La$_{2}$Ti$_{2}$O$_{7}$ in C2/m, No. 12 by PBEsol (remark: without LO-TO splitting) -> highest optical phonon frequency at Γ 835 cm^-1
VTiCN in R3m, No. 160 by vdW-DF2 -> atomic volume 9.9 Å³ per atom
ordered YAl$_{0.75}$Ga$_{0.25}$O$_{3}$ in P-1, No. 2 by r2SCAN -> atomic volume 10.4 Å³ per atom
CaScCu$_{2}$Al$_{2}$ in P-3m1, No. 164 by PBEsol+SOC -> density of electronic states g(E) within roughly 0.2 eV on either side of the Fermi level 0.491 states/eV per atom
ordered In$_{2}$Se$_{2.5}$S$_{0.5}$ in Cm, No. 8, uniaxial [010] strain of +2.4%, laterally clamped by PET-OMat-S+D3(BJ) (machine-learned potential) -> strain energy E$_{s}$ 4.023 meV per atom, stress along the uniaxial loading direction (positive for tension) 2.122 GPa
NdSeF in Cmme, on the lattice of NdTeF by N12 -> magnetization M 0.00 Bohr magnetons per atom
Cd$_{2}$MnTe$_{3}$ in P6$_{3}$mc, No. 186 by PBEsol (remark: not the ground state) -> lowest optical-branch frequency at the BZ center (negative for an imaginary mode) 17.59 cm^-1
AgHg$_{2}$InS$_{4}$ in I-42m, No. 121, uniaxial strain ∥ [001]: +1% by HSE06 -> calculated min. direct gap 0.914 eV, strain energy E$_{s}$ 0.218 meV per atom, stress along the uniaxial loading direction (positive for tension) 0.279 GPa
Ge$_{6}$SiC in P3m1, No. 156, (0001) in-plane biaxial strain of +1.5% by HISS -> density of electronic states g(E) within roughly 0.2 eV on either side of the Fermi level 0.047 states/eV per atom, strain energy E$_{s}$ 5.902 meV per atom, mean in-plane stress (negative in compression) 3.161 GPa
Mg3Zn4O7 in R3m, +3% biaxial strain in the (0001) plane, other dimensions held by PBEsol (remark: without LO-TO splitting) -> highest optical phonon frequency at Γ 605 cm^-1
LuVO$_{4}$ in P2/c, No. 13 by PBEsol -> static dielectric constant κ 19.8
WV in Pm-3m by HSE06 -> density of electronic states g(E) within roughly 0.2 eV on either side of the Fermi level 0.707 states/eV per atom, average v$_{F}$ 6.595 10⁵ m/s
Ga$_{2}$SeTe$_{2}$ in Imm2, No. 44 by r2SCAN (remark: without LO-TO splitting) -> highest optical phonon frequency at Γ 265 cm^-1
NaLiZnPbSe$_{4}$ in Pc, No. 7 by HSE06 -> formation energy from the elements -0.78 eV per atom
ordered Cs$_{0.5}$Na$_{0.5}$ZnP in P-3m1, No. 164 by PET-OMat-S (machine-learned potential) -> atomic volume 24.6 Å³ per atom
CuNiGaAl in P4mm, No. 99 by SCAN -> atomic volume 12.2 Å³ per atom